r2SCANh run on Mg3Cd3Se5Te in P3m1, arsenic substituting for selenium (As_{Se}) (site 5 of 5), 1 in 20 (remark: doubtful: the moment doesn't fit the electron count, so bands are partly filled on this k-mesh) finished: calculated width of the largest electronic gap close to EF = 1.151 eV, calculated energy gap between occupied and unoccupied states = 0.000 eV, net μ_spin per cell = 0.500 Bohr magnetons, maximum site-projected spin moment = 0.246 Bohr magnetons
r2SCAN+D3(BJ) run on ordered WS1.75Te0.25 in Pm, phosphorus substituting for sulfur (P_{S}) (site 7 of 7), 1 in 28 finished: calculated width of the largest electronic gap close to EF = 0.571 eV, calculated energy gap between occupied and unoccupied states = 0.000 eV
HSE06 run on BeTe in F-43m, chlorine substituting for tellurium (Cl_{Te}), 1 in 27 finished: calculated width of the largest electronic gap close to EF = 2.526 eV, calculated energy gap between occupied and unoccupied states = 0.000 eV; vs expt.: undoped BeTe (F-43m): band gap 2.8 eV
HISS run on NaLiH2S2 in C2, neutral sulfur vacancy (V_{S}), 24-atom cell finished: calculated width of the largest electronic gap close to EF = 5.063 eV, calculated energy gap between occupied and unoccupied states = 5.063 eV
DD-RSH-CAM run on Cs2ScAgF6 in Fm-3m finished: calculated width of the largest electronic gap close to EF = 9.196 eV, calculated energy gap between occupied and unoccupied states = 9.196 eV
DD-PBE0 run on Cd2Zn3SSe4 in C2, neutral zinc-on-cadmium antisite defect (Zn_{Cd}), 40-atom cell finished: calculated width of the largest electronic gap close to EF = 2.122 eV, calculated energy gap between occupied and unoccupied states = 2.122 eV
r2SCAN0 run on Ba2CdPoO6 in Fm-3m, nitrogen substituting for oxygen (N_{O}), 1 in 24 (remark: doubtful: the cell isn't fully relaxed) finished: calculated width of the largest electronic gap close to EF = 1.153 eV, calculated energy gap between occupied and unoccupied states = 0.000 eV, net μ_spin per cell = 1 Bohr magnetons, maximum site-projected spin moment = 0.844 Bohr magnetons
HSE06 run on alpha-SrSiO3 finished: calculated width of the largest electronic gap close to EF = 6.403 eV, calculated energy gap between occupied and unoccupied states = 6.403 eV
RS-DDH run on BaLaAgS3 in Cmcm, selenium substituting for sulfur (Se_{S}) (5-fold site), 1 in 18 finished: calculated width of the largest electronic gap close to EF = 3.000 eV, calculated energy gap between occupied and unoccupied states = 3.000 eV
PBEsol run on ordered ZrI2.5Cl0.5 in Amm2 finished: calculated width of the largest electronic gap close to EF = 0.693 eV, calculated energy gap between occupied and unoccupied states = 0.000 eV
HSE06 run on Sr4OCl6 in P63mc, lead substituting for strontium (Pb_{Sr}) (10-fold site), 1 in 16 finished: calculated width of the largest electronic gap close to EF = 5.182 eV, calculated energy gap between occupied and unoccupied states = 5.182 eV
BEEF-vdW run on YSc4CuS8 in R3m, phosphorus substituting for sulfur (P_{S}) (next to 1 Cu and 3 Sc), 1 in 16 finished: calculated width of the largest electronic gap close to EF = 0.936 eV, calculated energy gap between occupied and unoccupied states = 0.000 eV
HSE06 run on Zr2TiS3Se3, scandium substituting for zirconium (Sc_{Zr}) (next to 3 S and 3 Se) in a sheet, 1 in 6 finished: calculated width of the largest electronic gap close to EF = 0.960 eV, calculated energy gap between occupied and unoccupied states = 0.000 eV
DD-RSH-CAM run on AgAlS2 in P3m1, cobalt substituting for silver (Co_{Ag}), 11.1% Co finished: calculated width of the largest electronic gap close to EF = 2.234 eV, calculated energy gap between occupied and unoccupied states = 2.234 eV, net μ_spin per cell = 2 Bohr magnetons, maximum site-projected spin moment = 1.989 Bohr magnetons; vs expt.: undoped AgAlS2 (chalcopyrite, I-42d): band gap 3.13 eV
HSE06 run on Rb2MgMnF6 in P4/mmm (remark: not the ground state) finished: calculated width of the largest electronic gap close to EF = 5.107 eV, calculated energy gap between occupied and unoccupied states = 5.107 eV, maximum site-projected spin moment = 4.434 Bohr magnetons
PBEsol run on NaScP2S6 in Fdd2, magnesium substituting for scandium (Mg_{Sc}), 1 in 4 finished: calculated width of the largest electronic gap close to EF = 2.525 eV, calculated energy gap between occupied and unoccupied states = 0.000 eV
r2SCAN+SOC run on Pb2SnSTe2 in P3m1 finished: calculated width of the largest electronic gap close to EF = 0.420 eV, calculated energy gap between occupied and unoccupied states = 0.420 eV
DD-RSH-CAM run on CaH12O6Cl2 in P321, S substituting for O (3-fold site), 1 in 12 finished: calculated width of the largest electronic gap close to EF = 8.208 eV, calculated energy gap between occupied and unoccupied states = 8.208 eV
r2SCAN run on SnGe5S3Te3 in P1 finished: calculated width of the largest electronic gap close to EF = 0.465 eV, calculated energy gap between occupied and unoccupied states = 0.465 eV
r2SCAN0 run on Cs2AgCuO4 in Amm2, neutral cesium vacancy (V_{Cs}) (6-fold site), 32-atom cell finished: calculated width of the largest electronic gap close to EF = 1.890 eV, calculated energy gap between occupied and unoccupied states = 1.224 eV, net μ_spin per cell = 1 Bohr magnetons, maximum site-projected spin moment = 0.425 Bohr magnetons
HSE06+D3(BJ) run on ZrS3 in P21/m, tellurium substituting for zirconium (Te_{Zr}), 1 in 8 finished: calculated width of the largest electronic gap close to EF = 1.891 eV, calculated energy gap between occupied and unoccupied states = 1.891 eV; vs expt.: undoped ZrS3 (ZrSe3 type, P21/m): optical gap 2.08 eV (single crystal, indirect exciton gap, E perpendicular to b, optical absorption)
HSE06 run on Ba2Bi2O7 in Imma, arsenic substituting for bismuth (As_{Bi}) (site 1 of 2), 1 in 8 finished: calculated width of the largest electronic gap close to EF = 1.446 eV, calculated energy gap between occupied and unoccupied states = 1.446 eV
HSE06 run on Zr3S5Te, 2D sheet finished: calculated width of the largest electronic gap close to EF = 1.562 eV, calculated energy gap between occupied and unoccupied states = 1.562 eV
B3LYP run on CuPtF6 in P-1 (remark: doubtful) finished: calculated width of the largest electronic gap close to EF = 3.497 eV